Calculated properties

formula & space group & theory & remark & result \\
\hline
In$_{2}$Ga$_{2}$Sb$_{3}$As & C2 & DFT-r2SCAN & - & average nearest-neighbor distance around As (CN = 4) 2.580 Å; average nearest-neighbor distance around Sb (CN = 4) 2.740 Å \\
Mn$_{2}$As$_{3}$P$_{5}$ & P1 & DFT-r2SCAN & - & average nearest-neighbor distance around As (CN = 4) 2.341 Å \\
Cd$_{2}$Si$_{2}$PAs$_{3}$ & C2 & DFT-HSE06 & - & average nearest-neighbor distance around As (CN = 4) 2.505 Å \\
In$_{4}$NSbAs$_{2}$ & Pm & DFT-r2SCAN & - & average nearest-neighbor distance around As (CN = 4) 2.647 Å; average nearest-neighbor distance around Sb (CN = 4) 2.775 Å \\
In$_{5}$GaAs$_{2}$Sb$_{4}$ & Cm & DFT-r2SCAN & - & average nearest-neighbor distance around As (CN = 4) 2.663 Å \\
In$_{3}$GaAs$_{2}$P$_{2}$ & Pmm2 & DFT-HSE06 & - & average nearest-neighbor distance around As (CN = 4) 2.584 Å \\
Co4As2P2SeS3 & P1 & DFT-HSE06 & - & average nearest-neighbor distance around As (CN = 4) 2.319 Å \\
Ga$_{6}$P$_{3}$SbAs$_{2}$ & Cm & DFT-HSE06 & - & average nearest-neighbor distance around As (CN = 4) 2.462 Å; average nearest-neighbor distance around Sb (CN = 4) 2.572 Å \\
Ba$_{3}$As$_{3}$P$_{3}$N$_{8}$O$_{6}$ & P1 & DFT-HSE06 & - & average nearest-neighbor distance around As (CN = 4) 1.755 Å \\
In$_{5}$N$_{2}$PSbAs & Cm & DFT-r2SCAN & - & average nearest-neighbor distance around As (CN = 4) 2.616 Å; average nearest-neighbor distance around Sb (CN = 4) 2.777 Å \\
Ag$_{2}$TaAsO$_{6}$ & P-1 & DFT-r2SCAN & doubtful: two programs disagree under PBEsol & average nearest-neighbor distance around As (CN = 4) 1.687 Å \\
AlB$_{3}$SbAs$_{3}$ & Cm & DFT-r2SCAN & - & average nearest-neighbor distance around As (CN = 4) 2.216 Å; average nearest-neighbor distance around Sb (CN = 4) 2.311 Å \\
In$_{3}$GaAsN$_{2}$Sb & Cm & DFT-r2SCAN & - & average nearest-neighbor distance around As (CN = 4) 2.587 Å; average nearest-neighbor distance around N (CN = 4) 2.192 Å \\
B$_{3}$As$_{2}$N & Cmc2$_{1}$ & DFT-r2SCAN & - & average nearest-neighbor distance around As (CN = 4) 2.074 Å \\
Cd2Si2As3N & C2 & DFT-PBEsol & - & average nearest-neighbor distance around As (CN = 4) 2.496 Å; average nearest-neighbor distance around N (CN = 4) 2.056 Å \\
Ga4Al3N5As2 & Cm & DFT-r2SCAN & - & average nearest-neighbor distance around As (CN = 4) 2.404 Å \\